DFT results

tetragonal LiGdCuTe$_4$ [P4/nmm] / r2SCAN meta-GGA / calculated E$_g$ 0.0 eV
rhombohedral Cr$_2$Ta$_2$O$_{11}$ [R$\bar{3}$m] / r2SCAN+U / calculated E$_g$ 2.2 eV
monoclinic Li$_5$NbO$_5$ [C2/m] / HSE06 hybrid DFT / calculated E$_g$ 4.7 eV
Ag2CdSiTeSe3 [Cm] / r2SCANh / calculated E$_g$ 1.2 eV